Within DFT-r2SCAN, a random mixed crystal of Sr$_{0.65}$Ba$_{0.35}$MoO$_4$ in No. 88 is found to have a mean nearest neighbour distances (Ba–O) of 2.73 Å and a mean nearest neighbour distances (Sr–O) of 2.62 Å.

The (0001) surface plane of rhombohedral Cu$_3$Cr$_8$SnS$_{16}$ in No. 160 (terminated by a half layer of Cr over Cu and, on the other side, terminated by a half layer of Cr over Sn) was studied in DFT-r2SCAN, where its mean surface energy equals 0.91 J/m² and its mean tensile surface stress averaged over directions equals 0.8 N/m.

A lithium atom occupying a zinc lattice site (LiZn) in tetragonal ordered Mg$_{0.5}$Zn$_{0.5}$S in No. 115 was studied in r2SCAN with HSE06 band edges (remark: further charges may be stable), where its unpaired electrons (charge 0) equals 1 and its unpaired electrons (charge -1) equals 0.00.

Within DFT-r2SCAN, the (011) surface of Hf3BN2 in Immm (ending in half a plane of Hf over N, Hf and B) is found to have a surface energy of 2.67 J/m2.

Within DFT-HSE06, the (30-1) surface plane of monoclinic ordered Cd$_{0.5}$Zn$_{0.5}$Te in No. 8 (terminated by ZnTe (out of CdZnTe$_2$) over CdZnTe$_2$, from the bulk band edges) is found to have an electron affinity of 3.87 eV.

Within DFT-HSE06, Be on Ga's site next to Be on Ga's site in wurtzite GaN in P63mc is found to have a binding energy (positive if they attract) (Be_Ga(-1) + Be_Ga(0) → Be_Ga–Be_Ga(-1)) of 0.29 eV and a binding energy (positive if they attract) (Be_Ga(-1) + Be_Ga(-1) → Be_Ga–Be_Ga(-2)) of -0.54 eV.

Within DFT-r2SCAN, the (110) surface plane of monoclinic NbMo$_4$ in No. 12 (terminated by Mo over Mo and Nb) is found to have an outer atoms move out from slab middle (Mo) of -0.20 Å.

The (100) surface plane of cubic Ti$_7$TaC$_8$ in No. 225 (terminated by Ti$_3$TaC$_4$ over Ti$_4$C$_4$) was studied in DFT-r2SCAN, where its work function equals 4.16 eV.

Within DFT-HSE06, the (110) surface plane of hieratite (K$_2$SiF$_6$) (terminated by 2 F over K$_2$SiF$_2$, from the bulk band edges) is found to have an ionization potential of 10.26 eV.

Within DFT-HSE06, the (201) surface plane of monoclinic Sr$_3$La$_4$O$_9$ in No. 9 (terminated by SrO over Sr, from the bulk band edges) is found to have an electron affinity of -1.38 eV.

Within r2SCAN with HSE06 band edges, Li on Mg's site in Ba2MgGa2P4 in C2/m (in the growth that favours it most) is found to have a formation energy with Fermi level in mid gap of 0.14 eV.

A lithium atom occupying a cadmium lattice site (LiCd) in tetragonal AgCuCdSnSe$_4$ in No. 82 was studied in r2SCAN+rVV10 with HSE06 band edges, where its transition level above valence band (0/-1) equals 0.03 eV and its transition level below conduction band (0/-1) equals 0.58 eV.

Mg vacancy in Mg2VN3 in Cmc21 was studied in r2SCAN with HSE06 band edges, where its unpaired electrons (charge +3) equals 1, its unpaired electrons (charge -1) equals 1 and its unpaired electrons (charge -2) equals 0.00.

Within r2SCAN with HSE06 band edges, Cu vacancy in BaCu2GeS4 in P3121 (in the growth that favours it most) is found to have a formation energy with Fermi level at valence band top (charge 0) of 1.18 eV and a formation energy with Fermi level at valence band top (charge -1) of 1.28 eV.

The (100) surface plane of monoclinic SnGeS$_3$ in No. 14 (terminated by S over Ge) was studied in r2SCAN+rVV10, where its surface energy equals 0.17 J/m2.

Within DFT-r2SCAN, the (010) surface plane of triclinic Zr$_6$CuO in No. 2 (terminated by Zr over Zr and Zr) is found to have a work function of 3.58 eV.